- PtNi2 (space group Immm), (001) surface, 15.5 Å film: r2SCAN (remark: doubtful: it includes the strain energy of another functional's geometry) specific surface energy 2.20 J/m²
- ThCr2Si2-type BaCo2As2 (space group I4/mmm), (101) surface, 7.6 Å film: LDA (remark: doubtful: it includes the strain energy of another functional's geometry) specific surface energy 1.15 J/m²
- ordered In0.5Al0.5Sb (11-20) (space group R3m), 6.7 Å thin film: SevenNet-0 (machine-learned potential) specific surface energy 0.36 J/m²
- NbP (space group I41md), (110) surface, 7.0 Å film: PBE (remark: doubtful: it includes the strain energy of another functional's geometry) specific surface energy 2.16 J/m²
- B1 cadmium monoxide (001), 14.1 Å thin film: r2SCAN specific surface energy 0.77 J/m²; vs experimental value: CdO (Fm-3m): mean surface energy = 0.5 J/m² (rough surface enthalpy from heat of dissolution of powder, heat of solution calorimetry)
- TiSe (titanium(II) selenide) (space group Pnma), (100) face, 16.0 Å thin film: PBE (remark: doubtful: it includes the strain energy of another functional's geometry) specific surface energy 1.44 J/m²
- MoNaO2 (11-20) (space group R-3m), 8.5 Å thin film: r2SCAN (remark: doubtful: it includes the strain energy of another functional's geometry) specific surface energy 1.21 J/m²
- Ag (metallic silver), (001) face, 10.4 Å thin film: SCC-DFTB (tight binding) specific surface energy 1.20 J/m²; vs experimental value: Ag (Fm-3m): mean surface energy = 1.12 J/m² (at the melting point)
- alpha-PbO2-type tin(IV) oxide (001), 10.5 Å thin film: PBEsol specific surface energy 1.58 J/m²
- cubic Sn3Y (111), 8.1 Å thin film: PBE (remark: doubtful: it includes the strain energy of another functional's geometry) specific surface energy 0.36 J/m²
- γ-CuTi (001), 5.9 Å thin film: EAM (force field) specific surface energy 1.80 J/m²
- Al2CS (space group R3m), (11-20) surface, 3.5 Å film: PBEsol (remark: doubtful: it includes the strain energy of another functional's geometry) specific surface energy 0.78 J/m²
- Al2As2GaP (010) (space group Imm2), 18.0 Å thin film: revPBE+D3(BJ) specific surface energy 1.17 J/m²
- SrN2 (strontium pernitride) (space group I4/mmm), (100) face, 13.5 Å thin film: PBE specific surface energy 0.57 J/m²
- Cu5Ni (010) (space group C2/m), 5.4 Å thin film: PBEsol (remark: doubtful: it includes the strain energy of another functional's geometry) specific surface energy 1.95 J/m²
- TaTe4 (tantalum tetratelluride) (space group P4/mcc), (100) face, 13.0 Å thin film: PET-OMAD-S (machine-learned potential) specific surface energy 0.10 J/m²
- carobbiite (potassium fluoride), (001) face, 16.3 Å thin film: r2SCAN (remark: doubtful: it includes the strain energy of another functional's geometry) specific surface energy 0.24 J/m²
- alumotantite (aluminum orthotantalate), (010) face, 5.6 Å thin film: AM05 (remark: doubtful: it includes the strain energy of another functional's geometry) specific surface energy 1.02 J/m²
- HfN2W (11-20) (space group P-6m2), 4.4 Å thin film: PBEsol (remark: doubtful: it includes the strain energy of another functional's geometry) specific surface energy 2.97 J/m²
- CuBiOTe (space group P4/nmm), (100) surface, 6.0 Å film: r2SCAN (remark: doubtful: it includes the strain energy of another functional's geometry) specific surface energy 0.45 J/m²
- ordered Mg0.5Zn0.5Se (110) (space group P4/mmm), 8.2 Å thin film: CHGNet 0.3.0 (machine-learned potential) specific surface energy 0.16 J/m²
- Al4AuCu (110) (space group Cmme), 4.4 Å thin film: LDA (remark: doubtful: it includes the strain energy of another functional's geometry) specific surface energy 1.21 J/m²
- Co2NbSb2Sc (11-20) (space group R3m), 8.3 Å thin film: PBE (remark: doubtful: it includes the strain energy of another functional's geometry) specific surface energy 1.61 J/m²
- Mo3Nb2 (110) (space group I4/mmm), 4.5 Å thin film: PBEsol specific surface energy 2.88 J/m²
- CaF2-type cobalt disilicide (111), 15.3 Å thin film: revPBE (remark: doubtful: it includes the strain energy of another functional's geometry) specific surface energy 1.41 J/m²
- FeB-type TiSi (space group Pnma), (100) surface, 12.9 Å film: PBE (remark: doubtful: it includes the strain energy of another functional's geometry) specific surface energy 2.38 J/m²
- CN2NbTi2 (001) (space group Immm), 13.7 Å thin film: PBE (remark: doubtful: it includes the strain energy of another functional's geometry) specific surface energy 2.44 J/m²
- B2 muriate of potash (110) (space group Pm-3m), 15.9 Å thin film: PBEsol specific surface energy 0.21 J/m²; vs experimental value: KCl (Fm-3m): surface energy = 0.11 J/m² (298 K)
- wurtzite indium monoantimonide (10-10), 15.9 Å thin film: PW91 (remark: doubtful: it includes the strain energy of another functional's geometry) specific surface energy 0.35 J/m²
- MnP-type palladium monogermanide (001) (space group Pnma), 6.3 Å thin film: PET-MAD-S 1.6 (machine-learned potential) specific surface energy 1.19 J/m²
- Fe5Mn (100) (space group C2/m), 10.2 Å thin film: SevenNet-0 (machine-learned potential) specific surface energy 1.71 J/m²
- HfZrO4 (space group I41/a), (110) surface, 3.6 Å film: PBE (remark: doubtful: it includes the strain energy of another functional's geometry) specific surface energy 0.90 J/m²